Computed values

Cu at the [1-210](10-11) STGB in hcp Ru (tilt axis [1-210], boundary plane (10-11)), one segregated atom for every 0.66 nm² of boundary; RPBE (remark: the same calculation in r2SCAN missed its lab check); solute segregation energy to the lowest-energy site from a substitutional site in bulk Ru (negative if bound) -0.47 eV